LAK run on In2Ga2S3Se, Ge substituting for Ga (next to 1 In and 3 S) in a sheet, 25% Ge (remark: doubtful) finished: E_vac − EF = 4.6 eV
r2SCAN run on Pd3Se2 (space group Cmcm), (100) surface, 3.6 Å film finished: E_vac − EF = 5.0 eV
PBEsol run on hexagonal intermetallic Sc3Pt2Ga3 (space group P-62m), (10-10)-oriented surface, t_film = 18.3 Å finished: E_vac − EF = 3.7 eV
LDA run on intermetallic Ir3Rh, film with its surfaces parallel to the (0001) planes, thickness ≈ 11 Å, Co substituted for the outermost Ir finished: E_vac − EF = 5.0 eV